First-principles data

compound & space group & method & elastic shear modulus [GPa] & Young modulus [GPa] \\
\hline
Sr4SnSi3N8 & P1 & r2SCAN meta-GGA & 35 & 92 \\
copper cadmium silicide Cu3Cd2Si & P4132 & r2SCAN meta-GGA & 47 & 125 \\
Al2N4SiZn & I-42m & r2SCAN meta-GGA & 130 & 325 \\
intermetallic Pt4Cu3Au12 & R3 & r2SCAN meta-GGA & 31 & 87 \\